monoclinic HfO2 (P21/c), Sn on Hf's site next to Ti on Hf's site, charge +1, spin 1/2, about C1 symmetry, nucleus: Sn with 7 O at 2.03 to 2.37 Å, part of the defect, 2.27 Å from the atom with the most spin
functional: r²SCAN on HSE06 geometries
net spin on the atom (in its Voronoi cell): -0.005 electrons